Computed values

* bare Ru(0001), tricarbonyl(trimethylenemethane)ruthenium adsorbed on a full inhibitor layer of phenol (bound by phenol → C6H5O* + ½ H2; 2.5 per nm²), 1.57 nm² cell, gas at 10 Pa: transition-state theory on r2SCAN+rVV10 (remark: not checked against measurements; with estimated vibrations) log10 of the equilibrium fractional coverage of the molecular (non-dissociated) precursor state at 250 °C, ignoring its reactions -8.4
* amorphous SiO2 with 4.1 OH/nm², tetrakis(dimethylamido)hafnium adsorbed on a full inhibitor layer of (dimethylamino)dimethyl(octyl)silane (bound by SiMe2(nOct)(NMe2) + H* → SiC10H23* + C2H7N; 2.8 per nm²), cell footprint 1.45 nm², gas pressure set to 10 Pa: transition-state theory on HSE06-D3(BJ)//r2SCAN+rVV10 (remark: not checked against measurements; one patch of a glass that a learned potential made; the slab has a lower form; with estimated vibrations) log10 of the equilibrium fractional coverage of the molecular (non-dissociated) precursor state at 250 °C, ignoring its reactions -6.5